Calculated properties

Task: estimate the DFT-PBEsol result for the band of the Mo-O stretch of O bonded to Mo and Ti (the higher in wavenumber of 2 such; one mode per cell) at the reacting site after the step MoO2Cl2 → MoO2Cl* + Cl* on TiN(100), clean surface (1.2 nm² per periodic cell) (remark: the product may have lower forms).
Answer: d$_{avg}$ of the bonds involved in the stretching mode 1.789 angstrom